Calculations on a substitutional niobium impurity at the gallium site in zinc-blende GaAs (F-43m) (neutral defect with 2 unpaired electrons) with DFT-PBEsol (remark: from a small supercell, whose images affect the defect strongly) yield a niobium–arsenic distance for the 4 closest arsenic neighbors of 2.51 Å and a longitudinal force constant ΦL(Nb–As) for the 4 As atoms nearest to Nb of 8.7 eV/Å².